Computed values

Within ωB97X-D3(BJ), the reactant-side complex (gas-phase ligand exchange, CuI + AlH(CH3)2 → CuH + Al(CH3)2I) (singlet) is found to have an Al–I distance (bond formed in the reaction) of 2.79 Å and an aluminum-iodine bond order from Mayer analysis for the bond that the reaction forms of 0.47.